Calculated properties

When interstitial O near the interface of SiO2 on the polar faces of 4H-SiC (3.1 Å into the amorphous SiO2 from interface 1, the Si face, (0001), of 4H-SiC against SiO2, bonded to 1 O + 1 Si at charge 0, bonded to 2 Si at charge -2) is calculated with TASK (remark: one site in one model; the same calculation in HSE06 missed its lab check), the (0/-2) charge transition level above the VBM of 4H-SiC is 0.68 eV.